| Formula | Symmetry | Case | Theory | Remark | Result |
|---|---|---|---|---|---|
| La4PtSeS2 | P2/m | tellurium on the selenium site, site fraction 1/4 | mBEEF | doubtful: it includes the strain energy of another functional's geometry | energy of substitution 1.09 eV |
| RhPtNi2Ge2 | P4mm | aluminum on the germanium site (next to 4 Ni, 4 Pt and 1 Rh), x_Al = 12.5% | r2SCAN | - | average DOS within approximately ±0.4 eV of the Fermi level 0.531 states/eV per atom |